Simulation summary

gaseous SeMePh⁻, doublet, in loosely held pieces, anion of: methyl(phenyl)selenium; ωB97X-D3(BJ) (remark: the ion is at best metastable); Se-C distance (min.) 1.888 Å